We ran r2SCAN on monoclinic Mo2Ta5Ti5 (C2/m) and found that its elastic constant (C44) is 56.3 GPa, its elastic constant (C55) is 61.4 GPa, its elastic constant (C66) is 43.2 GPa, its elastic constant (C15) is 8.7 GPa, its elastic constant (C25) is -4.3 GPa and its elastic constant (C35) is -12.2 GPa.
We ran r2SCAN on monoclinic Cr4RbSe8Ti (C2/m) and found that its magnetisation is 0.49 T and its spin polarisation at Fermi level is 100 %.